Simulation summary

Q: What does PBEsol ΔSCF on r2SCAN+rVV10 geometries give for a surface O atom (bonded to Hf, and to Ta of the adsorbate; 0.2 Å above the adsorbate-free surface's top heavy atom) beside the adsorbed product of the step O-H* + TaCl5 → O-TaCl4* + HCl on hydroxylated m-HfO₂(1̄11) slab with 2.3 singly coordinated and 2.3 bridge-bonded OH groups per nm² of surface (surface coverage 0.76 nm⁻²) (remark: its lab check passed, but had no case like this; the product may have lower forms)?
A: The binding energy Eb of the oxygen 1s level with respect to the vacuum level of the surface without adsorbates (calibrated to one measured line) is 535.66 eV and the O 1s binding energy shift relative to the substrate peak is 0.31 eV.